Relaxed structures from a DFT study of these cases:
- H2 adsorbed on a full inhibitor layer of butyltrihydroxysilane (bound by Si(nBu)(OH)3 + H* → SiC4H11O2* + H2O; 2.8 per nm²) on amorphous SiO2 with 4.1 OH per nm²
- the reaction C4H11O2Si* + H2 → C4H12O2Si + H* at a full inhibitor layer of butyltrihydroxysilane (bound by Si(nBu)(OH)3 + H* → SiC4H11O2* + H2O; 2.8 per nm²) on amorphous SiO2 with 4.1 OH per nm²

They can include metastable forms and reference structures, such as a clean host or a free molecule. Learned potentials proposed many of the starting structures, and made any amorphous part.

A slab (C16H54O68Si33), relaxed in r2SCAN+rVV10 with the first 34 atoms held:
171
Lattice="12.0481 0 0 -0.1842 12.0409 0 0 0 32.5" pbc="T T F"
H 6.495 8.504 6
H 1.397 2.37 6.221
H 5.891 4.253 6.189
H 11.44 11.547 6.236
O 0.269 11.591 6.618
O 0.771 2.226 6.933
O 8.161 3.645 7.092
H 10.633 4.226 7.212
Si 6.606 3.958 7.436
Si 6.571 8.685 7.449
Si 0.771 0.764 7.654
O 7.192 10.182 7.744
H 2.94 4.14 7.884
Si 9.444 3.98 8.027
O 5.941 2.668 8.148
O 7.549 7.546 8.092
O 5.076 8.57 8.086
O 2.237 0.405 8.21
O 6.488 5.182 8.481
O 9.145 0.083 8.704
O 11.695 0.874 8.784
O 9.067 5.368 8.81
O 3.884 10.753 8.875
O 9.703 2.679 8.951
Si 7.654 6.183 8.968
Si 7.948 10.878 9.001
Si 3.326 0.06 9.347
Si 10.2 1.178 9.301
Si 4.285 9.267 9.312
O 8.806 9.659 9.647
O 2.968 8.441 9.835
O 6.863 11.426 10.101
O 5.329 9.28 10.562
O 2.308 11.819 10.685
Si 3.014 4.313 9.334
O 3.02 5.907 9.488
O 4.475 1.164 9.661
Si 5.366 2.518 9.672
O 4.379 3.747 9.985
O 1.794 3.642 10.166
O 7.324 6.464 10.521
Si 2.84 7.035 10.601
O 6.53 2.641 10.819
O 10.321 1.075 10.901
Si 9.209 9.487 11.208
O 1.402 6.805 11.317
O 10.699 10.029 11.417
O 11.73 3.245 11.549
O 4.12 7.048 11.62
Si 1.299 3.335 11.679
O 9.025 7.983 11.736
Si 7.097 11.483 11.704
O 9.052 3.159 11.849
Si 10.468 2.322 11.922
Si 4.982 8.414 11.929
O 7.934 0.861 12.047
Si 7.587 2.429 12.035
Si 7.692 7.082 11.964
Si 2.013 0.323 12.127
O 8.188 10.37 12.102
O 1.999 1.957 12.199
O 0.301 11.902 12.303
O 6.424 7.962 12.514
O 1.625 4.595 12.681
Si 11.471 10.62 12.704
O 5.846 11.294 12.704
Si 1.102 6.144 12.779
O 3.981 9.262 12.871
O 8.075 5.95 13.026
O 0.41 9.421 13.137
O 11.624 6.183 13.349
O 2.73 11.633 13.258
O 10.744 1.797 13.415
O 7.147 2.768 13.559
H 4.445 5.963 13.551
H 9.259 3.739 13.803
O 1.87 7.179 13.791
O 10.385 11.177 13.795
O 5.106 5.44 14.011
Si 3.352 10.298 13.955
Si 1.116 8.548 14.315
H 7.936 10.253 14.331
Si 10.313 0.619 14.449
Si 5.94 11.276 14.362
O 9.355 4.264 14.607
Si 8.523 5.677 14.56
O 8.764 0.923 14.77
O 6.203 0.743 14.897
Si 7.4 1.816 14.888
Si 11.263 6.612 14.915
O 2.255 9.537 14.886
O 7.133 10.31 14.858
O 4.541 10.731 14.934
H 0.418 3.098 14.987
O 9.659 6.736 15.061
O 11.914 8.082 15.231
H 5.818 8.292 15.337
O 1.034 2.548 15.485
O 7.255 5.693 15.524
Si 5.614 5.882 15.501
O 11.213 0.708 15.762
H 4.173 7.843 15.794
O -0.067 5.561 15.911
C 5.231 7.621 15.973
O 7.344 2.656 16.229
H 1.984 3.795 16.248
H 1.929 11.875 16.226
H 9.635 3.857 16.446
Si 0.364 1.483 16.57
O 5.088 4.825 16.633
O 2.292 4.615 16.687
H 4.119 4.732 16.721
O 1.901 7.117 16.975
C 1.68 0.323 17.106
Si 1.116 5.681 17.081
H 9.335 0.53 17.245
H 9.992 10.247 17.174
H 6.328 9.88 17.256
H 5.183 0.823 17.374
O 9.524 3.546 17.358
C 5.567 7.885 17.45
H 4.602 9.805 17.498
H 7.554 11.914 17.513
H 2.495 0.899 17.558
H 1.645 7.802 17.598
H 2.425 9.811 17.602
Si 7.989 3.013 17.701
H 6.556 7.474 17.693
H 8.487 9.495 17.692
H 0.138 10.767 17.657
H 10.942 2.703 17.762
C 5.547 9.362 17.822
O 11.789 2.214 17.867
H 6.297 4.442 17.869
C 8.619 0.276 18.029
H 10.343 5.914 18.03
H 5.121 0.784 18.114
H 4.855 7.339 18.08
C 9.394 9.984 18.053
C 0.982 11.312 18.096
O 7.073 4.148 18.387
C 2.053 10.31 18.504
H 9.959 9.25 18.63
C 0.295 5.448 18.717
C 8.223 1.542 18.799
H 11.164 7.277 18.76
H 0.132 4.375 18.862
C 11.008 6.195 18.852
H 2.914 10.843 18.922
C 9.069 11.224 18.879
H 0.588 11.812 18.988
H 0.648 8.778 19.147
C 5.748 9.587 19.313
H 9.985 11.623 19.329
H 7.331 1.37 19.407
H 9.022 1.808 19.504
H 0.987 5.755 19.51
H 8.293 6.343 19.464
C 1.545 9.289 19.514
H 5.781 10.651 19.561
H 2.299 8.533 19.749
H 6.684 9.136 19.654
H 8.406 10.96 19.709
H 4.938 9.134 19.892
H 10.132 4.82 20.237
C 10.293 5.902 20.166
H 9.097 7.712 20.25
C 8.959 6.628 20.282
H 1.26 9.771 20.451
H 10.946 6.172 21.004
H 8.453 6.384 21.218

A slab (C16H54O68Si33), relaxed in r2SCAN+rVV10 with the first 34 atoms held:
171
Lattice="12.0481 0 0 -0.1842 12.0409 0 0 0 32.5" pbc="T T F"
H 6.495 8.504 6
H 1.397 2.37 6.221
H 5.891 4.253 6.189
H 11.44 11.547 6.236
O 0.269 11.591 6.618
O 0.771 2.226 6.933
O 8.161 3.645 7.092
H 10.633 4.226 7.212
Si 6.606 3.958 7.436
Si 6.571 8.685 7.449
Si 0.771 0.764 7.654
O 7.192 10.182 7.744
H 2.94 4.14 7.884
Si 9.444 3.98 8.027
O 5.941 2.668 8.148
O 7.549 7.546 8.092
O 5.076 8.57 8.086
O 2.237 0.405 8.21
O 6.488 5.182 8.481
O 9.145 0.083 8.704
O 11.695 0.874 8.784
O 9.067 5.368 8.81
O 3.884 10.753 8.875
O 9.703 2.679 8.951
Si 7.654 6.183 8.968
Si 7.948 10.878 9.001
Si 3.326 0.06 9.347
Si 10.2 1.178 9.301
Si 4.285 9.267 9.312
O 8.806 9.659 9.647
O 2.968 8.441 9.835
O 6.863 11.426 10.101
O 5.329 9.28 10.562
O 2.308 11.819 10.685
Si 3.019 4.312 9.333
O 3.023 5.905 9.485
O 4.475 1.164 9.662
Si 5.367 2.517 9.672
O 4.383 3.747 9.986
O 1.8 3.637 10.163
O 7.324 6.463 10.52
Si 2.842 7.034 10.598
O 6.536 2.638 10.815
O 10.325 1.076 10.901
Si 9.209 9.486 11.208
O 1.402 6.799 11.311
O 10.7 10.025 11.416
O 11.734 3.248 11.545
O 4.12 7.049 11.616
Si 1.303 3.332 11.674
O 9.028 7.981 11.732
Si 7.099 11.482 11.706
Si 10.473 2.322 11.92
O 9.057 3.158 11.851
Si 4.986 8.41 11.93
O 7.943 0.86 12.041
Si 7.592 2.427 12.032
Si 7.693 7.082 11.962
Si 2.014 0.318 12.13
O 8.188 10.367 12.103
O 1.996 1.953 12.202
O 0.304 11.894 12.307
O 6.429 7.966 12.511
O 1.632 4.59 12.678
Si 11.47 10.613 12.705
O 5.853 11.305 12.716
Si 1.107 6.14 12.773
O 3.994 9.26 12.881
O 8.081 5.95 13.023
O 0.405 9.413 13.146
O 11.632 6.179 13.349
O 2.733 11.628 13.258
O 10.757 1.796 13.412
O 7.145 2.767 13.554
H 4.357 5.961 13.643
H 9.264 3.753 13.785
O 1.88 7.175 13.781
O 10.382 11.173 13.792
O 5.115 5.509 14.02
Si 3.358 10.296 13.959
Si 1.124 8.539 14.315
Si 10.313 0.618 14.442
H 7.945 10.273 14.382
Si 5.941 11.287 14.375
O 9.354 4.264 14.599
Si 8.529 5.681 14.557
O 8.765 0.923 14.763
O 6.207 0.754 14.913
Si 7.407 1.825 14.888
H 0.542 2.939 14.916
Si 11.273 6.597 14.918
O 2.262 9.53 14.887
O 7.123 10.313 14.88
O 4.54 10.74 14.943
O 9.67 6.734 15.062
O -0.114 8.064 15.241
H 5.802 8.323 15.406
O 1.129 2.44 15.495
O 7.262 5.706 15.521
Si 5.623 5.903 15.523
O 11.211 0.705 15.754
O -0.066 5.539 15.91
H 4.176 7.841 15.896
C 5.241 7.63 16.041
O 7.372 2.675 16.224
H 2.002 3.742 16.246
H 9.691 3.87 16.439
H 2.108 11.91 16.373
Si 0.389 1.416 16.576
O 5.1 4.823 16.636
O 2.303 4.576 16.662
H 4.132 4.715 16.717
O 1.936 7.068 16.952
H 0.161 10.481 16.961
Si 1.134 5.644 17.066
C 1.608 0.176 17.17
H 9.388 0.531 17.295
O 9.572 3.554 17.348
H 9.931 10.192 17.253
H 5.112 0.867 17.384
H 6.149 9.93 17.38
H 1.642 7.798 17.503
C 5.615 7.853 17.513
H 7.564 11.988 17.455
H 8.334 9.557 17.623
H 10.984 2.682 17.74
Si 8.029 3.044 17.688
H 6.647 7.521 17.692
H 2.356 9.637 17.749
H 4.47 9.657 17.77
C 0.698 10.999 17.761
H 2.223 0.666 17.932
O 11.826 2.187 17.855
H 6.338 4.47 17.868
C 8.613 0.301 18.029
C 5.483 9.298 17.976
H 5.064 0.886 18.126
H 10.437 6.119 18.066
H 4.985 7.215 18.144
C 9.245 9.959 18.072
O 7.135 4.202 18.365
C 1.615 10.005 18.468
H -0.067 11.335 18.471
C 0.333 5.403 18.709
H 9.698 9.166 18.67
C 8.232 1.573 18.794
H 0.09 4.34 18.801
H 1.001 9.152 18.792
C 11.111 6.239 18.922
C 8.948 11.204 18.899
H 11.361 7.308 18.968
H 7.326 1.415 19.387
H 3.047 11.347 19.401
H 9.855 11.543 19.413
H 9.024 1.824 19.512
H 1.065 5.609 19.499
H 8.413 6.552 19.525
C 5.804 9.445 19.457
H 6.817 9.094 19.669
C 2.33 10.576 19.686
H 8.221 10.974 19.684
H 5.728 10.482 19.79
H 10.097 4.781 20.109
H 5.122 8.846 20.065
C 10.349 5.845 20.182
H 2.883 9.802 20.218
C 9.079 6.658 20.384
H 1.615 11.021 20.382
H 9.306 7.72 20.512
H 11.008 5.946 21.052
H 8.529 6.327 21.267

A slab (C16H52O68Si33), relaxed in r2SCAN+rVV10 with the first 34 atoms held:
169
Lattice="12.0481 0 0 -0.1842 12.0409 0 0 0 32.5" pbc="T T F"
H 6.495 8.504 6
H 1.397 2.37 6.221
H 5.891 4.253 6.189
H 11.44 11.547 6.236
O 0.269 11.591 6.618
O 0.771 2.226 6.933
O 8.161 3.645 7.092
H 10.633 4.226 7.212
Si 6.606 3.958 7.436
Si 6.571 8.685 7.449
Si 0.771 0.764 7.654
O 7.192 10.182 7.744
H 2.94 4.14 7.884
Si 9.444 3.98 8.027
O 5.941 2.668 8.148
O 7.549 7.546 8.092
O 5.076 8.57 8.086
O 2.237 0.405 8.21
O 6.488 5.182 8.481
O 9.145 0.083 8.704
O 11.695 0.874 8.784
O 9.067 5.368 8.81
O 3.884 10.753 8.875
O 9.703 2.679 8.951
Si 7.654 6.183 8.968
Si 7.948 10.878 9.001
Si 3.326 0.06 9.347
Si 10.2 1.178 9.301
Si 4.285 9.267 9.312
O 8.806 9.659 9.647
O 2.968 8.441 9.835
O 6.863 11.426 10.101
O 5.329 9.28 10.562
O 2.308 11.819 10.685
Si 3.012 4.312 9.333
O 3.006 5.905 9.473
O 4.473 1.166 9.663
Si 5.363 2.519 9.671
O 4.378 3.748 9.986
O 1.793 3.639 10.168
O 7.335 6.461 10.522
Si 2.858 7.03 10.594
O 6.528 2.634 10.82
O 10.32 1.081 10.904
Si 9.226 9.486 11.202
O 1.424 6.803 11.325
O 10.713 10.036 11.408
O 11.729 3.243 11.561
O 4.154 7.031 11.579
Si 1.3 3.33 11.68
O 9.052 7.978 11.727
Si 7.103 11.467 11.704
Si 10.462 2.324 11.931
O 9.043 3.155 11.865
Si 4.989 8.394 11.928
Si 7.582 2.416 12.036
Si 7.699 7.102 11.955
Si 2.028 0.321 12.133
O 7.932 0.849 12.055
O 8.207 10.367 12.1
O 2.006 1.955 12.203
O 0.317 11.902 12.325
O 6.457 8.01 12.488
O 1.623 4.586 12.688
Si 11.478 10.619 12.704
O 5.861 11.263 12.713
Si 1.119 6.141 12.78
O 3.967 9.247 12.85
O 8.044 5.976 13.041
O 0.414 9.413 13.136
O 2.759 11.634 13.259
O 10.743 1.798 13.426
O 11.64 6.195 13.352
O 7.121 2.75 13.558
O 1.886 7.174 13.802
O 10.382 11.174 13.788
H 9.134 3.807 13.879
Si 3.369 10.284 13.943
Si 1.129 8.551 14.315
H 7.931 10.177 14.302
Si 5.959 11.238 14.367
Si 10.308 0.611 14.452
O 4.859 6.505 14.487
H 3.904 6.638 14.516
Si 8.473 5.782 14.591
O 9.221 4.325 14.688
O 8.767 0.938 14.79
H 0.396 2.976 14.823
O 6.207 0.706 14.904
Si 7.382 1.802 14.891
Si 11.268 6.634 14.912
O 2.268 9.538 14.882
O 7.163 10.29 14.871
O 4.564 10.676 14.936
O 9.669 6.795 15.044
O -0.115 8.095 15.241
O 1.033 2.515 15.379
O 7.214 5.956 15.548
O 11.222 0.687 15.76
O -0.079 5.582 15.92
Si 5.653 6.334 15.908
H 2.01 3.783 16.026
H 2.066 11.981 16.138
O 7.296 2.656 16.225
O 2.349 4.607 16.437
H 6.15 8.663 16.398
Si 0.4 1.475 16.511
H 9.616 3.844 16.455
H 4.144 4.83 16.68
O 5.093 5.051 16.758
O 2.019 7.083 16.824
C 5.594 7.875 16.918
H 4.545 8.202 16.915
C 1.75 0.34 17.026
Si 1.214 5.657 16.968
O 9.521 3.473 17.348
H 9.437 0.512 17.35
H 10.071 10.161 17.375
H 0.34 10.632 17.375
H 7.625 11.917 17.39
H 1.826 7.763 17.475
H 2.701 9.888 17.531
H 2.507 0.932 17.555
H 8.434 9.541 17.557
H 10.998 2.689 17.73
Si 7.973 2.986 17.688
O 11.867 2.235 17.811
H 6.307 4.453 17.894
C 1.076 11.237 17.921
C 8.621 0.251 18.027
C 9.296 9.924 18.11
H 10.527 5.672 18.218
O 7.102 4.155 18.38
H 7.153 7.502 18.375
C 6.084 7.744 18.363
C 2.2 10.327 18.402
C 0.571 5.381 18.675
H 9.672 9.116 18.742
H 6.325 9.858 18.666
C 8.147 1.501 18.776
H 0.496 4.301 18.834
H 11.313 7.121 18.811
H 0.546 11.647 18.788
C 11.257 6.033 18.949
H 5.583 6.904 18.857
H 0.85 8.695 18.904
H 2.961 10.928 18.911
C 8.923 11.159 18.922
C 5.841 9.014 19.171
H 4.769 9.236 19.16
H 7.207 1.308 19.303
C 1.693 9.241 19.344
H 1.319 5.741 19.394
H 9.791 11.508 19.494
H 8.876 1.767 19.554
H 2.473 8.523 19.608
H 8.151 10.908 19.657
H 8.622 5.963 19.884
C 10.729 5.735 20.347
H 1.315 9.672 20.274
H 10.678 4.648 20.474
H 9.398 7.437 20.473
C 9.359 6.351 20.592
H 7.41 8.723 20.638
C 6.334 8.91 20.607
H 11.447 6.098 21.091
H 5.846 8.082 21.128
H 6.136 9.824 21.17
H 8.996 6.143 21.6

A slab (C12H42O66Si32), relaxed in r2SCAN+rVV10 with the first 34 atoms held:
152
Lattice="12.0481 0 0 -0.1842 12.0409 0 0 0 32.5" pbc="T T F"
H 6.495 8.504 6
H 1.397 2.37 6.221
H 5.891 4.253 6.189
H 11.44 11.547 6.236
O 0.269 11.591 6.618
O 0.771 2.226 6.933
O 8.161 3.645 7.092
H 10.633 4.226 7.212
Si 6.606 3.958 7.436
Si 6.571 8.685 7.449
Si 0.771 0.764 7.654
O 7.192 10.182 7.744
H 2.94 4.14 7.884
Si 9.444 3.98 8.027
O 5.941 2.668 8.148
O 7.549 7.546 8.092
O 5.076 8.57 8.086
O 2.237 0.405 8.21
O 6.488 5.182 8.481
O 9.145 0.083 8.704
O 11.695 0.874 8.784
O 9.067 5.368 8.81
O 3.884 10.753 8.875
O 9.703 2.679 8.951
Si 7.654 6.183 8.968
Si 7.948 10.878 9.001
Si 3.326 0.06 9.347
Si 10.2 1.178 9.301
Si 4.285 9.267 9.312
O 8.806 9.659 9.647
O 2.968 8.441 9.835
O 6.863 11.426 10.101
O 5.329 9.28 10.562
O 2.308 11.819 10.685
Si 3.014 4.305 9.334
O 3.023 5.9 9.468
O 4.474 1.162 9.661
Si 5.364 2.514 9.667
O 4.379 3.741 9.989
O 1.796 3.633 10.172
O 7.346 6.455 10.527
Si 2.864 7.027 10.585
O 6.54 2.624 10.798
O 10.331 1.074 10.9
Si 9.213 9.492 11.208
O 1.422 6.796 11.299
O 10.693 10.057 11.434
O 11.741 3.234 11.581
O 4.15 7.037 11.584
Si 1.312 3.323 11.689
O 9.057 7.983 11.727
Si 7.094 11.48 11.706
O 9.053 3.153 11.84
Si 10.468 2.313 11.928
Si 5.004 8.391 11.927
Si 7.587 2.42 12.019
Si 7.719 7.087 11.965
Si 2.022 0.312 12.134
O 7.948 0.853 12.053
O 8.176 10.357 12.104
O 2.016 1.945 12.207
O 0.313 11.895 12.349
O 6.462 7.984 12.494
O 1.659 4.588 12.678
Si 11.447 10.633 12.74
O 5.849 11.311 12.72
Si 1.143 6.138 12.758
O 4.011 9.239 12.886
O 8.107 5.976 13.047
O 0.361 9.415 13.192
O 11.671 6.177 13.346
O 2.757 11.618 13.252
O 10.708 1.776 13.419
O 7.096 2.781 13.518
H 9.258 3.792 13.682
O 1.909 7.187 13.763
O 10.345 11.192 13.817
Si 3.382 10.287 13.952
O 4.999 6.087 14.338
H 4.078 6.369 14.318
Si 1.139 8.539 14.317
H 7.88 10.198 14.28
Si 5.943 11.312 14.379
Si 10.245 0.634 14.469
O 9.362 4.221 14.54
Si 8.59 5.655 14.565
O 8.72 0.992 14.834
O 6.175 0.783 14.908
Si 7.355 1.889 14.894
Si 11.342 6.564 14.924
O 2.277 9.531 14.882
O 7.149 10.365 14.884
O 4.553 10.729 14.951
H 0.233 3.361 15.078
O 9.748 6.678 15.102
O -0.054 8.026 15.284
O 0.838 2.668 15.379
O 7.335 5.76 15.542
O 11.138 0.706 15.798
Si 5.74 6.024 15.795
O 0.067 5.5 15.875
H 2.076 3.725 16.04
H 2.225 0.282 16.235
O 7.337 2.774 16.221
H 6.08 8.372 16.159
H 6.598 3.388 16.399
Si 0.232 1.625 16.507
O 2.45 4.498 16.51
O 5.296 4.673 16.625
H 4.46 7.902 16.62
H 4.336 4.508 16.66
C 5.513 7.61 16.709
O 2.149 7.012 16.792
Si 1.329 5.603 16.957
C 1.632 0.593 17.104
H 0.297 10.811 17.287
H 1.93 7.723 17.401
H 2.681 10.159 17.444
H 2.301 1.21 17.716
O 11.584 2.432 17.745
H 10.643 2.615 17.681
C 0.991 11.402 17.896
H 10.577 5.509 18.177
C 5.926 7.616 18.182
H 6.97 7.295 18.282
H 6.409 9.704 18.305
C 2.145 10.509 18.334
H 11.283 7.089 18.399
C 0.632 5.433 18.661
H 5.33 6.881 18.736
H 0.871 8.778 18.654
H 4.737 9.337 18.655
C 11.288 6.065 18.799
C 5.762 8.989 18.825
H 0.423 11.721 18.778
H 0.581 4.375 18.93
H 2.868 11.097 18.909
C 1.669 9.326 19.169
H 1.33 5.9 19.367
H 2.482 8.632 19.4
H 8.662 6.098 19.779
H 9.361 7.708 19.936
H 1.242 9.656 20.118
C 10.782 6.101 20.235
C 9.385 6.694 20.343
C 6.067 8.991 20.316
H 7.091 8.661 20.507
H 10.792 5.084 20.641
H 11.483 6.681 20.846
H 5.951 9.985 20.751
H 5.4 8.311 20.853
H 9.043 6.741 21.378

A molecule (C4H12O2Si), relaxed in r2SCAN+rVV10:
19
C4H12O2Si
Si 0.175 1.95 1.306
C -0.588 -2.198 -2.012
C -0.111 -1.797 -0.623
C -0.193 -0.293 -0.383
C 0.285 0.127 1.01
H -0.523 -3.276 -2.164
H -1.628 -1.902 -2.169
H 0.013 -1.715 -2.786
H 0.923 -2.124 -0.474
H -0.706 -2.312 0.139
H 0.402 0.222 -1.145
H -1.229 0.033 -0.536
H -0.295 -0.391 1.782
H 1.327 -0.179 1.159
O 0.733 2.202 2.826
H 0.869 3.109 3.105
O 1.11 2.789 0.24
H 0.66 3.312 -0.424
H -1.224 2.444 1.149
